Relaxed structures from a DFT study of interstitial Li at the As core of the perfect 60° dislocation in GaAs (F-43m)

They can include metastable forms and reference structures, such as a clean host or a free molecule. Learned potentials proposed many of the starting structures, and made any amorphous part.

The defect in the dipole's cell (As288Ga288Li, charge +1), relaxed in r2SCAN:
577
Lattice="18.9511 -19.7375 -0.8986 22.6495 19.7375 0.508 0 0 16.0337" pbc="T T T"
As 24.822 -0.431 -0.229
As 23.015 -3.705 0.01
Ga 18.338 -2.874 -0.003
Ga 25.322 -2.867 0.013
Ga 23.181 -6.169 0.139
As 16.096 -3.741 0.084
As 11.146 -0.721 0.093
As 20.645 -16.856 0.207
Ga 23.022 -16.019 0.205
As 23.188 -13.554 0.234
As 25.607 -10.272 0.229
Ga 20.927 -9.449 0.219
As 20.874 -6.988 0.16
As 27.958 -6.917 0.205
Ga 16.266 -6.187 0.221
As 30.337 -3.432 0.187
Ga 11.642 -3.132 0.237
Ga 16.124 -16.035 0.264
As 16.277 -13.581 0.322
Ga 25.551 -12.762 0.25
Ga 18.579 -12.738 0.262
As 18.623 -10.281 0.263
Ga 27.952 -9.436 0.27
Ga 30.3 -5.988 0.271
Ga 14.069 -9.486 0.382
As 14.011 -7.059 0.382
As 11.784 -10.29 0.504
Ga 32.877 -2.736 0.491
Ga 9.464 -6.387 0.605
As 7.153 -7.056 0.715
As 9.459 -4 0.721
As 40.428 -0.434 0.661
As 33.503 -0.316 0.734
Ga 35.914 0.447 0.69
As 36.462 2.869 0.834
Ga 5.168 -2.853 0.873
Ga 1.197 0.447 1.045
Ga 32.139 3.97 1.004
Ga 34.445 7.04 0.955
As 5.715 -0.435 1.076
Ga 8.14 0.35 1.087
As 8.823 2.753 1.139
As 29.903 3.112 1.14
As 32.131 6.359 1.055
Ga 27.561 7.074 1.236
Ga 29.811 10.272 1.157
Ga 11.353 3.46 1.275
As 11.317 6.007 1.256
As 25.313 6.189 1.35
Ga 13.655 6.931 1.328
As 13.658 9.45 1.275
As 27.519 9.494 1.252
Ga 16.004 10.276 1.347
Ga 22.974 10.283 1.348
Ga 25.33 13.59 1.336
Ga 25.446 3.744 1.41
As 18.406 6.156 1.408
Ga 20.714 6.985 1.402
As 20.67 9.446 1.374
As 23.027 12.74 1.377
As 16.064 12.764 1.352
Ga 18.424 13.56 1.394
As 25.503 16.044 1.418
As 16.252 2.843 1.469
As 23.211 2.863 1.503
Ga 18.56 3.691 1.494
As 18.621 16.024 1.455
Ga 20.996 16.867 1.462
As 14.388 -0.513 1.584
As 21.363 -0.437 1.75
Ga 16.661 0.395 1.671
Ga 23.62 0.425 1.732
As 28.273 -0.355 1.772
As 19.519 -3.712 2.021
Ga 21.796 -2.878 1.984
As 26.604 -3.654 2.061
Ga 14.921 -2.921 2.066
Ga 28.949 -2.768 2.119
Ga 30.269 0.905 2.064
Ga 19.536 -16.018 2.219
Ga 22.038 -12.729 2.238
As 22.093 -10.264 2.225
Ga 24.423 -9.45 2.222
As 17.42 -7.009 2.222
As 24.389 -6.974 2.159
Ga 19.7 -6.168 2.155
Ga 26.716 -6.134 2.184
As 17.202 -16.881 2.255
As 19.71 -13.56 2.259
Ga 15.182 -12.732 2.34
As 29.118 -10.313 2.294
Ga 17.484 -9.458 2.271
As 31.476 -6.883 2.306
Li 11.725 -1.449 2.276
As 15.201 -10.297 2.369
Ga 12.847 -6.289 2.399
As 12.723 -3.853 2.355
Ga 10.636 -9.531 2.532
Ga 33.854 -6.119 2.452
As 34.015 -3.634 2.502
As 10.594 -7.129 2.591
Ga 36.452 -2.86 2.566
Ga 6.077 -6.207 2.747
As 36.971 -0.43 2.683
Ga 39.353 0.423 2.673
As 6.171 -3.77 2.846
Ga 8.475 -3.09 2.788
Ga 32.572 0.732 2.782
Ga 35.464 3.789 2.858
As 35.54 6.212 2.938
As 2.271 -0.411 3.043
As 33.172 3.087 2.977
As 9.073 -0.716 3.115
Ga 4.645 0.445 3.074
As 5.203 2.87 3.105
Ga 7.647 3.628 3.141
Ga 30.995 7.112 3.083
As 30.961 9.515 3.14
Ga 28.761 3.905 3.162
As 7.759 6.117 3.161
As 28.717 6.312 3.223
Ga 10.136 6.898 3.237
As 12.677 2.756 3.341
As 24.114 9.46 3.344
Ga 12.487 10.325 3.258
Ga 26.395 10.308 3.273
As 26.428 12.746 3.322
As 26.598 2.915 3.42
Ga 15.011 3.664 3.436
As 14.885 6.141 3.359
As 21.884 6.164 3.411
Ga 17.215 6.978 3.399
Ga 24.163 7.01 3.358
As 17.182 9.452 3.361
Ga 19.512 10.27 3.378
As 19.572 12.734 3.395
Ga 21.901 13.568 3.391
Ga 24.43 16.893 3.436
As 19.768 2.863 3.523
Ga 22.044 3.708 3.492
As 22.097 16.026 3.456
Ga 13.226 0.343 3.574
As 17.891 -0.44 3.718
Ga 20.158 0.417 3.709
Ga 27.044 0.5 3.723
As 24.823 -0.43 3.778
As 23.016 -3.705 4.017
Ga 18.335 -2.875 4
Ga 25.322 -2.867 4.021
Ga 23.182 -6.169 4.147
As 16.094 -3.748 4.083
As 20.645 -16.855 4.215
Ga 23.022 -16.019 4.213
As 23.189 -13.553 4.242
As 25.607 -10.27 4.237
Ga 20.928 -9.45 4.227
As 20.874 -6.988 4.167
As 27.958 -6.917 4.213
Ga 16.268 -6.193 4.224
As 30.337 -3.432 4.195
Ga 16.124 -16.035 4.272
As 16.277 -13.581 4.33
Ga 25.551 -12.76 4.26
Ga 18.579 -12.738 4.27
As 18.624 -10.281 4.27
Ga 27.952 -9.435 4.279
Ga 30.3 -5.988 4.279
Ga 14.067 -9.482 4.383
As 14.009 -7.053 4.384
As 11.784 -10.289 4.513
Ga 11.643 -3.064 4.488
Ga 32.877 -2.736 4.499
As 11.172 -0.632 4.507
Ga 9.468 -6.379 4.63
As 7.157 -7.05 4.73
As 40.428 -0.434 4.668
As 33.503 -0.315 4.742
Ga 35.914 0.447 4.698
As 9.458 -3.992 4.76
As 36.462 2.87 4.842
Ga 5.174 -2.854 4.878
Ga 32.139 3.97 5.012
Ga 34.445 7.041 4.964
As 5.71 -0.434 5.078
Ga 8.125 0.346 5.095
Ga 1.197 0.447 5.053
As 29.903 3.112 5.149
As 32.132 6.359 5.064
As 8.822 2.754 5.151
Ga 27.563 7.076 5.245
Ga 29.813 10.278 5.168
Ga 11.352 3.482 5.303
As 11.313 6.021 5.268
Ga 13.654 6.935 5.341
As 13.658 9.453 5.285
As 27.521 9.497 5.262
Ga 25.332 13.592 5.344
Ga 25.447 3.745 5.418
As 18.41 6.162 5.417
As 25.314 6.19 5.358
Ga 20.717 6.99 5.411
As 20.672 9.45 5.382
Ga 16.004 10.278 5.357
Ga 22.976 10.285 5.356
As 23.029 12.742 5.384
As 16.064 12.765 5.361
Ga 18.425 13.561 5.402
As 25.507 16.045 5.421
As 16.263 2.851 5.481
As 23.212 2.864 5.512
Ga 18.568 3.699 5.504
As 18.621 16.024 5.463
Ga 20.995 16.867 5.47
As 14.475 -0.522 5.615
Ga 16.708 0.41 5.69
Ga 23.62 0.425 5.738
As 21.361 -0.436 5.756
As 28.274 -0.355 5.78
As 19.518 -3.713 6.026
Ga 21.796 -2.877 5.99
As 26.605 -3.653 6.069
Ga 14.953 -2.932 6.08
Ga 28.95 -2.767 6.127
Ga 30.27 0.906 6.072
Ga 19.536 -16.019 6.227
Ga 22.038 -12.73 6.246
As 22.093 -10.264 6.233
Ga 24.423 -9.449 6.231
As 17.42 -7.01 6.228
As 24.389 -6.973 6.167
Ga 19.699 -6.168 6.162
Ga 26.716 -6.133 6.193
As 17.202 -16.883 6.262
As 19.71 -13.56 6.266
Ga 15.182 -12.729 6.346
As 29.117 -10.309 6.304
Ga 17.484 -9.458 6.278
As 31.476 -6.882 6.315
As 15.199 -10.293 6.373
Ga 12.874 -6.288 6.417
As 12.781 -3.871 6.43
Ga 10.639 -9.526 6.542
Ga 33.854 -6.118 6.46
As 34.015 -3.634 6.51
As 10.613 -7.126 6.603
Ga 36.451 -2.86 6.574
As 36.971 -0.43 6.691
Ga 39.353 0.423 6.681
Ga 6.069 -6.209 6.76
Ga 8.447 -3.093 6.809
Ga 32.572 0.732 6.79
As 6.15 -3.776 6.861
Ga 35.464 3.789 6.866
As 35.541 6.212 6.946
As 2.272 -0.411 7.049
As 33.173 3.087 6.985
As 9.038 -0.726 7.114
Ga 4.647 0.444 7.082
As 5.202 2.87 7.114
Ga 30.997 7.115 7.092
As 30.964 9.517 7.149
Ga 7.646 3.629 7.15
Ga 28.762 3.906 7.17
As 7.758 6.119 7.17
As 28.718 6.313 7.231
Ga 10.134 6.903 7.25
As 12.671 2.721 7.334
Ga 12.487 10.326 7.268
Ga 26.393 10.307 7.282
As 26.422 12.743 7.332
As 26.598 2.916 7.429
Ga 14.995 3.65 7.442
As 14.881 6.132 7.367
As 21.885 6.165 7.42
Ga 17.211 6.975 7.408
Ga 24.164 7.01 7.367
As 17.181 9.45 7.369
As 24.113 9.459 7.353
Ga 19.511 10.269 7.386
As 19.572 12.734 7.403
Ga 21.901 13.568 7.398
Ga 24.433 16.893 7.441
Ga 13.148 0.258 7.483
As 19.771 2.864 7.533
Ga 22.045 3.71 7.501
As 22.098 16.026 7.463
As 17.91 -0.439 7.737
Ga 20.17 0.419 7.725
Ga 27.044 0.501 7.731
As 24.823 -0.43 7.786
As 23.016 -3.705 8.024
Ga 18.348 -2.876 8.013
Ga 25.322 -2.866 8.028
As 16.112 -3.75 8.103
As 20.643 -16.855 8.223
Ga 23.02 -16.019 8.221
As 25.606 -10.27 8.246
Ga 20.928 -9.45 8.234
As 20.875 -6.989 8.174
As 27.957 -6.915 8.223
Ga 16.272 -6.194 8.235
Ga 23.182 -6.168 8.154
As 30.337 -3.431 8.204
Ga 16.125 -16.037 8.279
As 16.278 -13.583 8.334
As 23.187 -13.553 8.251
Ga 25.55 -12.76 8.268
Ga 18.58 -12.739 8.278
As 18.624 -10.282 8.277
Ga 27.951 -9.433 8.289
Ga 30.3 -5.987 8.288
Ga 14.072 -9.49 8.396
As 14.02 -7.068 8.4
Ga 11.64 -3.018 8.43
As 11.132 -0.647 8.409
As 11.786 -10.29 8.522
Ga 32.878 -2.736 8.508
Ga 9.471 -6.374 8.634
As 7.159 -7.051 8.737
As 40.427 -0.434 8.676
Ga 35.915 0.446 8.707
As 9.47 -3.991 8.759
As 33.504 -0.316 8.751
As 36.463 2.869 8.85
Ga 5.161 -2.853 8.89
Ga 32.139 3.97 9.021
Ga 34.445 7.041 8.972
As 5.701 -0.436 9.089
Ga 8.118 0.343 9.087
Ga 1.196 0.447 9.059
As 32.132 6.359 9.072
As 8.819 2.75 9.156
As 29.903 3.112 9.157
Ga 29.813 10.278 9.176
Ga 11.353 3.464 9.294
As 11.314 6.011 9.272
Ga 13.651 6.932 9.346
Ga 27.563 7.076 9.253
As 13.657 9.451 9.292
As 27.522 9.496 9.27
Ga 25.448 3.746 9.427
As 18.408 6.158 9.425
As 25.315 6.191 9.367
Ga 20.714 6.988 9.419
As 20.67 9.448 9.391
Ga 16.003 10.277 9.365
Ga 22.974 10.284 9.364
As 23.026 12.74 9.393
As 16.063 12.764 9.369
Ga 18.424 13.56 9.41
Ga 25.328 13.591 9.353
As 25.498 16.043 9.432
As 16.257 2.843 9.485
As 23.213 2.864 9.521
Ga 18.561 3.695 9.511
As 18.621 16.024 9.471
Ga 20.995 16.867 9.477
As 14.452 -0.536 9.578
Ga 16.683 0.398 9.688
Ga 23.626 0.426 9.749
As 21.371 -0.436 9.767
As 28.272 -0.355 9.789
As 19.529 -3.714 10.036
Ga 21.803 -2.877 10
As 26.603 -3.653 10.078
Ga 14.937 -2.926 10.084
Ga 28.949 -2.767 10.136
Ga 30.269 0.905 10.081
Ga 19.535 -16.019 10.236
As 22.092 -10.264 10.243
Ga 24.422 -9.449 10.24
As 17.426 -7.012 10.238
As 24.388 -6.973 10.176
Ga 19.704 -6.17 10.171
Ga 26.715 -6.133 10.202
As 17.201 -16.881 10.272
As 19.709 -13.56 10.276
Ga 22.037 -12.729 10.255
As 29.117 -10.313 10.311
Ga 17.487 -9.46 10.287
As 31.476 -6.883 10.323
Ga 15.185 -12.74 10.354
As 15.207 -10.308 10.378
Ga 12.87 -6.276 10.416
As 12.758 -3.861 10.394
Ga 10.639 -9.527 10.549
Ga 33.854 -6.119 10.469
As 34.015 -3.634 10.519
As 10.613 -7.128 10.607
Ga 36.453 -2.86 10.583
As 36.972 -0.43 10.7
Ga 39.354 0.423 10.691
Ga 6.069 -6.209 10.764
Ga 8.451 -3.094 10.8
Ga 32.571 0.731 10.798
As 6.152 -3.777 10.865
Ga 35.464 3.788 10.874
As 33.172 3.086 10.993
As 35.541 6.209 10.954
As 9.044 -0.727 11.099
As 2.264 -0.411 11.059
Ga 4.636 0.444 11.088
As 5.2 2.868 11.122
Ga 30.996 7.114 11.1
Ga 7.645 3.628 11.153
Ga 28.762 3.905 11.179
As 7.757 6.117 11.178
As 28.718 6.312 11.24
As 30.964 9.515 11.157
As 12.669 2.713 11.332
Ga 10.135 6.898 11.253
Ga 12.487 10.325 11.275
Ga 26.392 10.306 11.29
As 26.422 12.742 11.339
Ga 13.14 0.245 11.449
As 26.598 2.916 11.437
Ga 14.991 3.646 11.444
As 14.88 6.129 11.373
As 21.884 6.164 11.427
Ga 17.209 6.973 11.415
Ga 24.163 7.01 11.375
As 17.18 9.448 11.377
As 24.112 9.458 11.361
Ga 19.509 10.267 11.395
As 19.57 12.732 11.412
Ga 21.898 13.567 11.407
As 19.769 2.863 11.539
Ga 22.043 3.709 11.509
As 22.092 16.025 11.472
Ga 24.424 16.893 11.45
As 17.911 -0.442 11.732
Ga 20.169 0.418 11.729
Ga 27.043 0.5 11.742
As 24.822 -0.43 11.799
As 23.016 -3.704 12.037
Ga 18.348 -2.876 12.016
Ga 25.323 -2.866 12.039
As 16.113 -3.753 12.099
As 20.644 -16.856 12.233
Ga 23.021 -16.02 12.229
Ga 20.927 -9.449 12.245
As 20.874 -6.988 12.186
As 27.957 -6.917 12.231
Ga 16.274 -6.196 12.241
Ga 23.181 -6.168 12.165
As 30.337 -3.432 12.212
Ga 16.124 -16.036 12.29
As 16.277 -13.581 12.348
As 23.188 -13.554 12.259
Ga 25.551 -12.761 12.276
Ga 18.579 -12.738 12.288
As 18.623 -10.281 12.289
As 25.606 -10.271 12.255
Ga 27.952 -9.436 12.296
Ga 30.299 -5.988 12.296
Ga 14.076 -9.505 12.394
As 14.027 -7.087 12.385
Ga 11.639 -3.021 12.401
As 11.13 -0.648 12.4
As 11.786 -10.294 12.529
Ga 32.877 -2.736 12.517
Ga 9.469 -6.376 12.635
As 7.158 -7.052 12.743
As 40.428 -0.434 12.687
Ga 35.914 0.446 12.715
As 9.469 -3.991 12.757
As 33.503 -0.315 12.759
Ga 5.156 -2.856 12.889
As 36.462 2.869 12.859
Ga 32.139 3.968 13.029
Ga 34.444 7.038 12.98
As 5.695 -0.439 13.093
Ga 8.11 0.338 13.063
Ga 1.197 0.446 13.072
As 32.131 6.357 13.08
As 8.815 2.743 13.161
As 29.903 3.11 13.165
Ga 29.812 10.277 13.182
Ga 11.348 3.461 13.286
As 11.314 6.008 13.278
Ga 27.562 7.075 13.261
As 13.657 9.449 13.3
As 27.52 9.495 13.277
Ga 25.446 3.744 13.435
As 18.407 6.158 13.432
As 25.313 6.189 13.375
Ga 13.652 6.929 13.352
Ga 20.714 6.986 13.427
As 20.669 9.447 13.399
Ga 16.003 10.275 13.373
Ga 22.973 10.283 13.372
As 23.024 12.739 13.401
As 16.063 12.763 13.377
Ga 18.424 13.56 13.42
Ga 25.326 13.589 13.359
As 25.494 16.042 13.438
As 16.257 2.841 13.489
As 23.211 2.863 13.529
Ga 18.56 3.694 13.517
As 18.621 16.024 13.481
Ga 20.995 16.867 13.488
As 14.466 -0.537 13.562
Ga 16.692 0.395 13.684
As 21.359 -0.436 13.78
As 28.273 -0.356 13.798
Ga 23.618 0.425 13.76
As 19.519 -3.712 14.048
Ga 21.796 -2.877 14.011
As 26.604 -3.654 14.087
Ga 14.958 -2.921 14.083
Ga 28.95 -2.768 14.145
Ga 30.269 0.905 14.09
Ga 19.536 -16.018 14.245
Ga 24.422 -9.45 14.248
As 24.389 -6.974 14.185
Ga 19.699 -6.167 14.182
Ga 26.716 -6.134 14.21
As 17.201 -16.882 14.281
As 19.709 -13.56 14.284
Ga 22.038 -12.729 14.264
As 22.092 -10.264 14.251
As 29.118 -10.316 14.32
Ga 17.483 -9.457 14.298
As 17.419 -7.008 14.251
As 31.475 -6.884 14.331
As 12.799 -3.921 14.321
Ga 15.182 -12.731 14.367
As 15.2 -10.296 14.395
Ga 12.882 -6.327 14.402
Ga 33.854 -6.119 14.477
As 34.015 -3.635 14.528
Ga 10.635 -9.532 14.555
As 10.611 -7.133 14.609
Ga 36.451 -2.86 14.591
As 36.971 -0.43 14.708
Ga 39.353 0.423 14.699
Ga 6.061 -6.22 14.769
Ga 8.426 -3.127 14.793
Ga 32.572 0.731 14.807
As 6.129 -3.788 14.87
Ga 35.464 3.789 14.883
As 33.173 3.087 15.002
As 35.541 6.211 14.964
As 8.954 -0.744 15.107
As 2.273 -0.411 15.07
Ga 4.649 0.443 15.101
As 5.202 2.869 15.131
Ga 30.995 7.111 15.108
Ga 7.646 3.624 15.158
Ga 28.761 3.904 15.187
As 7.759 6.115 15.186
As 28.716 6.311 15.248
As 30.961 9.512 15.164
As 12.669 2.735 15.34
Ga 10.137 6.893 15.261
Ga 12.487 10.323 15.283
Ga 26.389 10.302 15.298
As 26.415 12.737 15.346
Ga 13.194 0.3 15.427
As 26.597 2.915 15.445
As 14.881 6.132 15.381
As 21.882 6.161 15.436
Ga 17.211 6.973 15.423
Ga 24.161 7.007 15.383
As 17.181 9.449 15.386
As 24.109 9.455 15.369
Ga 19.51 10.268 15.403
As 19.572 12.733 15.421
Ga 21.901 13.567 15.416
As 19.766 2.862 15.547
Ga 15.001 3.652 15.451
Ga 22.041 3.707 15.517
As 22.098 16.025 15.482
Ga 24.432 16.893 15.462
As 17.886 -0.441 15.749
Ga 20.153 0.417 15.744
Ga 27.043 0.5 15.749
